Calculated properties

Compound & Symmetry & Case & Method & Result \\
\hline
Y2MoWO8 & C2 & - & HSE & largest on-site spin moment 1.144 μ_B \\
MgZnIn$_{4}$O$_{8}$ & F$\bar{4}$3m & ε = -2.25% along [111], all other strain components zero & GGA-PBEsol & E(ε) − E(0) 4.924 meV per atom; tension-positive uniaxial stress -5.553 GPa \\
ZnGa$_{2}$SnN$_{4}$ & I$\bar{4}$ & - & GGA-PBEsol & E$_{form}$ -0.31 eV per atom \\
SrCdSn2O6 & R3 & - & LDA & electron band mass 0.22 m_0 \\